crystal; case; method; remark; mean adsorption energy per F atom, F taken from gaseous HF minus ½ H2, negative if exothermic [eV]
a layer of atomic F on the Mo/Si-terminated tetragonal MoSi2(110) surface; 9.3 F atoms/nm²; RPBE on rescaled rev-vdW-DF2 geometries; "the same calculation in rev-vdW-DF2 missed its lab check on pure metals; metastable, as a structure with a displaced host atom lies lower"; -0.54